Simulation summary

[r²SCAN+rVV10] NiPtGeSi (space group #11), Ge_Pt⁰, 32-atom supercell, referenced to the pure elements (remark: doubtful: it includes the strain energy of another functional's geometry): formation energy E_f = 2.77 eV
[DFT-PBE] InSb-I, (110) face, film thickness 9.3 Å: valence band maximum below the vacuum level = 4.57 eV [experiment: ionisation energy 4.77 eV (single crystal, (110) face, photoelectric threshold)]